Ga2CuAsTe2 (116) [#119], Ga2CuAsTe2 termination above Ga2CuAsTe2
functional: r2SCAN+rVV10
surface energy: 0.6 J m⁻²